DFT results

With DFT-PBEsol, we obtain for Al₂O₆PbSr (space group Fm-3m) (remark: doubtful: the cell and its end members may not have kept one structure) a formation energy referenced to the Pm-3m phases of SrAlO₃ and PbAlO₃ of -6.385 meV/atom.